Computed values

Compound	Symmetry	Method	Result	measured
CaSiN2 (calcium silicon nitride)	I-42d	PBEsol	ρ 3.36 g/cm^3	-
Li2InBTe4	I-4	r²SCAN	ρ 4.73 g/cm^3; formation energy with respect to competing phases 104 meV per atom; E_coh per atom 3.11 eV/atom	-
NbO2Br (niobium dioxide bromide)	Cmcm	r²SCAN	ρ 4.24 g/cm^3; formation energy with respect to competing phases 185 meV per atom; E_coh per atom 5.53 eV/atom	-
ZrPCl	Pmmn	r²SCAN	ρ 3.50 g/cm^3; formation energy with respect to competing phases 150 meV per atom; E_coh per atom 4.97 eV/atom	-
orthorhombic TiNiSi	-	r²SCAN	ρ 5.76 g/cm^3; formation energy with respect to competing phases -82 meV per atom; E_coh per atom 5.52 eV/atom; DOS at EF 0.12 per eV per atom	-
SrSiN2	Cmce	r²SCAN	ρ 4.35 g/cm^3; E_coh per atom 5.40 eV/atom	-
L12 yttrium trialuminide	-	r²SCAN	ρ 3.69 g/cm^3; formation energy with respect to competing phases 29 meV per atom; E_coh per atom 4.16 eV/atom; DOS at EF 0.27 per eV per atom	YAl3 (phase not stated): density 3.613 g/cm³ (X-ray density)
HgO2	C2/m	rev-vdW-DF2	ρ 8.16 g/cm^3; formation energy with respect to competing phases 258 meV per atom	-
ZnGa2GeN4	I-42m	r²SCAN	ρ 6.10 g/cm^3; E_coh per atom 4.26 eV/atom	-
YThB2N2	Amm2	r²SCAN	ρ 8.08 g/cm^3; formation energy with respect to competing phases 31 meV per atom; E_coh per atom 6.72 eV/atom; DOS at EF 0.17 per eV per atom	-
rutile SnO2	P42/mnm	r²SCAN+rVV10	ρ 6.95 g/cm^3; formation energy with respect to competing phases -549 meV per atom; E_coh per atom 5.01 eV/atom	density 6.95 g/cm³ (298 K), cohesive energy 1381.1 kJ/mol (enthalpy of atomisation at 298.15 K)
CaAl2Si2	P-3m1	r²SCAN+rVV10	ρ 2.38 g/cm^3; E_coh per atom 4.22 eV/atom; DOS at EF 0.10 per eV per atom	-
ThTiO4	I4_1/a	r²SCAN	ρ 7.27 g/cm^3; formation energy with respect to competing phases 17 meV per atom; E_coh per atom 7.41 eV/atom	-
Cu2Zn2Ge	P-3m1	r²SCAN	ρ 7.60 g/cm^3; E_coh per atom 2.90 eV/atom; DOS at EF 0.239 per eV per atom	-
BaCdTi2O6	R-3	r²SCAN	ρ 5.63 g/cm^3; formation energy with respect to competing phases 68 meV per atom; E_coh per atom 5.86 eV/atom	-
Cs4ZrTe3Se	Pnma	r²SCAN	ρ 4.02 g/cm^3; formation energy with respect to competing phases -9 meV per atom; E_coh per atom 3.36 eV/atom	-
Ba2CaWO6 (barium calcium tungstate)	R-3	r²SCAN	ρ 6.66 g/cm^3; formation energy with respect to competing phases -69 meV per atom; E_coh per atom 6.19 eV/atom	-
matlockite (lead fluorochloride)	P4/nmm	r²SCAN	ρ 7.09 g/cm^3; formation energy with respect to competing phases -42 meV per atom; E_coh per atom 3.70 eV/atom	density 7.05 g/cm³ (tetragonal, 298 K)
BaN2	P3121	r²SCAN	ρ 4.93 g/cm^3; E_coh per atom 4.54 eV/atom; DOS at EF 0.22 per eV per atom	-
Na4LiMg2AlF12	R3	r²SCAN	ρ 3.06 g/cm^3; formation energy with respect to competing phases 24 meV per atom; E_coh per atom 4.62 eV/atom	-
CaMg4PbGe2	P4/mmm	r²SCAN	ρ 4.26 g/cm^3; formation energy with respect to competing phases 104 meV per atom; E_coh per atom 2.77 eV/atom; DOS at EF 0.15 per eV per atom	-
CaZnGe	P-6m2	r²SCAN	ρ 4.52 g/cm^3; formation energy with respect to competing phases 19 meV per atom; E_coh per atom 3.08 eV/atom; DOS at EF 0.27 per eV per atom	-
HfSb2S5	C2/m	r²SCAN+rVV10	ρ 5.11 g/cm^3; formation energy with respect to competing phases 12 meV per atom; E_coh per atom 4.32 eV/atom	-
TiAu2Cd	Fm-3m	r²SCAN	ρ 13.04 g/cm^3; E_coh per atom 3.47 eV/atom; DOS at EF 0.549 per eV per atom	-